Calculated properties

Formula; Case; Theory; Remark; Result
the reaction Ru(C2H5)Cp(CO)2* + O* → Ru(C2H4)Cp(CO)2* + OH* on Ru(0001) precovered with 5.0 O per nm²; 1.59 nm² cell; harmonic transition-state theory on RPBE//rev-vdW-DF2; may be too fast, as any rise to the separated fragments isn't counted; "log10 of the forward rate coefficient in s⁻¹ per surface site at 200 °C, for unit coverages of the reactants -7.9; log10 of the forward rate coefficient in s⁻¹ per surface site at 300 °C, for unit coverages of the reactants -4.4; log10 of the forward rate coefficient in s⁻¹ per surface site at 400 °C, for unit coverages of the reactants -2.0"
the reaction MoO2Br2* + SiH3* → MoO2Br* + SiH3Br* on Mo(110); -; harmonic transition-state theory on r2SCAN+rVV10//rev-vdW-DF2; "the same calculation in rev-vdW-DF2 missed its lab check on barriers; a much lower path may exist; only an estimate, as no saddle converged; further bonds break past the saddle"; "log10 of the forward rate coefficient in s⁻¹ per surface site at 200 °C, for unit coverages of the reactants -41.7; log10 of the forward rate coefficient in s⁻¹ per surface site at 300 °C, for unit coverages of the reactants -31.8; log10 of the forward rate coefficient in s⁻¹ per surface site at 400 °C, for unit coverages of the reactants -24.8; log10 of the backward rate constant in site⁻¹ s⁻¹ at 300 °C and unit coverages -22.9"